DFT results

PBE run on Mg2Cd3SeTe4 (space group Cm) finished: shortest Cd–neighbor distance in the first coordination shell = 2.712 Å, longest Cd–X distance (X = first-shell neighbor) = 2.872 Å
PBEsol run on H2CdGeO4 (space group Pm), -0.5% biaxial strain parallel to (001) (remark: doubtful) finished: shortest Cd–neighbor distance in the first coordination shell = 2.210 Å
PBEsol run on magnesium cadmium zinc oxide (MgCdZn6O8) (space group Cm) finished: shortest Cd–neighbor distance in the first coordination shell = 2.142 Å, longest Cd–X distance (X = first-shell neighbor) = 2.169 Å
PBEsol run on Cd3S2Se (space group Cm) finished: shortest Cd–neighbor distance in the first coordination shell = 2.522 Å, longest Cd–X distance (X = first-shell neighbor) = 2.633 Å
PBE+D3(BJ) run on cadmium zinc chloride (Cd2ZnCl6) (space group C2/m) finished: shortest Cd–neighbor distance in the first coordination shell = 2.630 Å, longest Cd–X distance (X = first-shell neighbor) = 2.664 Å
PBEsol run on PbCdS2O6 (space group Pm), +3% uniaxial strain along [001] (remark: doubtful) finished: shortest Cd–neighbor distance in the first coordination shell = 2.394 Å
PBEsol run on Mg2Zn3CdO6 (space group Cm) finished: shortest Cd–neighbor distance in the first coordination shell = 2.160 Å, longest Cd–X distance (X = first-shell neighbor) = 2.175 Å
PBE run on beryllium cadmium zinc selenide (BeCd2ZnSe4) (space group Pm) finished: shortest Cd–neighbor distance in the first coordination shell = 2.607 Å, longest Cd–X distance (X = first-shell neighbor) = 2.650 Å
r2SCAN run on magnesium cadmium zinc oxide (MgCdZn4O6) (space group Cm) finished: shortest Cd–neighbor distance in the first coordination shell = 2.152 Å, longest Cd–X distance (X = first-shell neighbor) = 2.186 Å
PBE run on CdZn2SSe2 (space group Cm) finished: shortest Cd–neighbor distance in the first coordination shell = 2.566 Å, longest Cd–X distance (X = first-shell neighbor) = 2.668 Å
PBEsol run on Cd5Zn5S2Te8 (space group Cm) finished: shortest Cd–neighbor distance in the first coordination shell = 2.511 Å, longest Cd–X distance (X = first-shell neighbor) = 2.792 Å
r2SCAN run on Cd6Se5Te (space group Cm) finished: shortest Cd–neighbor distance in the first coordination shell = 2.643 Å, longest Cd–X distance (X = first-shell neighbor) = 2.821 Å
PBEsol run on Ni4Cd3Si3 (space group Pm) finished: shortest Cd–neighbor distance in the first coordination shell = 2.621 Å, longest Cd–X distance (X = first-shell neighbor) = 3.156 Å
PBE run on cadmium metastannate (space group Cm) finished: shortest Cd–neighbor distance in the first coordination shell = 2.228 Å, longest Cd–X distance (X = first-shell neighbor) = 2.343 Å
PBE run on CdZnSSe (space group Cm) finished: shortest Cd–neighbor distance in the first coordination shell = 2.549 Å, longest Cd–X distance (X = first-shell neighbor) = 2.680 Å
PBE run on magnesium zinc cadmium oxide (MgZn3Cd2O6) (space group Cm) finished: shortest Cd–neighbor distance in the first coordination shell = 2.199 Å, longest Cd–X distance (X = first-shell neighbor) = 2.238 Å